{"compound": "amorphous InGaZnO4 with a surface OH density of 6.9 nm⁻²", "system": "Si atom (bonded to 4 Cl, and to 2 O of the surface) of intact adsorbed SiCl4, coverage 0.86 per nm²", "method": "PBEsol ΔSCF on r2SCAN+rVV10 geometries", "remark": "its lab check passed, but had no case like this; one small patch, and a learned potential made the glass; the surface is metastable, as it has a lower form; at best metastable, as a reacted form is lower", "core-level Si 2p3/2 binding energy (from the vacuum level of the adsorbate-free surface, calibrated to one measured line) [eV]": 107.97}
{"compound": "monoclinic hafnium(IV) oxide", "system": "H interstitial defect paired with a H interstitial defect, charge +1, spin 1/2, about C1 symmetry, nucleus: Hf with 7 O at 2.03 to 2.28 Å, 3.55 Å from the atom with the most spin", "method": "r2SCAN on HSE06 geometries", "remark": "this charge is never the stable one", "net spin on the atom (in its Voronoi cell) [electrons]": 0.015}
{"compound": "gas-phase reaction YCp3 + HF → YCp2F + CpH", "method": "ωB97M(2)//PBE0-D3(BJ)", "remark": "not checked against measurements; the reactants first form a complex; the barrier from the reactants' complex may be much higher", "activation enthalpy at 298 K (one step, from separated reactants) [kJ/mol]": -20.5}
{"compound": "clean MgO(100)", "system": "Hf atom (bonded to 4 N, and to O of the surface) of intact adsorbed Hf(NMe2)4, coverage 0.71 per nm²", "method": "PBEsol ΔSCF on r2SCAN+rVV10 geometries", "remark": "its lab check passed, but had no case like this; its calibration, in a metal, may not carry over; less sure for a transition metal in a compound", "core-level Hf 4f7/2 binding energy (from the vacuum level of the adsorbate-free surface, calibrated to one measured line) [eV]": 19.75}
{"compound": "CHF3 adsorbed on the hydroxylated (0001) surface of α-Al2O3, with 15.3 bridging OH groups per nm²", "system": "coverage 0.73 per nm², intact", "method": "r2SCAN+rVV10", "remark": "not checked against measurements", "adsorption energy (negative if bound) [eV]": -0.41}
{"compound": "Pt(111), with a quarter layer of O in fcc hollows (2×2)", "system": "band of the antisymmetric Pt-O stretch of O bonded to three Pt (8 modes per cell), 1.1 nm² cell", "method": "rev-vdW-DF2", "remark": "not checked against measurements", "infrared intensity (per cell, field normal to the surface) [km/mol]": 0.0}
{"compound": "SiO2 on Si(001) (model 2)", "system": "O atom (bonded to 2 Si at 1.62 to 1.64 Å with an angle of 138°; 2.7 Å from the defect's centre; 0.5 Å into the Si from the interface) at interstitial H (charge +1; 2.5 Å into the Si from the interface) in a stack", "method": "HSE06", "remark": "one small model of the interface", "intrinsic-atomic-orbital (IAO) charge of O (ground state) [e]": -0.88}
{"compound": "P–Re pair (neutral atoms, isolated)", "system": "lowest electronic state found", "method": "scalar-relativistic r2SCAN", "highest occupied orbital energy (0.6 Å apart) [eV]": -4.57, "highest occupied orbital energy (0.7 Å apart) [eV]": -4.39, "highest occupied orbital energy (0.8 Å apart) [eV]": -4.24, "highest occupied orbital energy (0.9 Å apart) [eV]": -4.51, "highest occupied orbital energy (1 Å apart) [eV]": -4.57, "highest occupied orbital energy (1.1 Å apart) [eV]": -4.53}